DFT results

| crystal | case | functional | remark | activation barrier relative to the adsorbed reactant [eV] |
|---|---|---|---|---|
| H₂O* → OH* + H* on EtCp-precovered Ru(0001) (1.9 EtCp/nm²) | 1.59 nm² cell | RPBE//rev-vdW-DF2 | the reactant is unbound in this method, so this means little | 0.72 |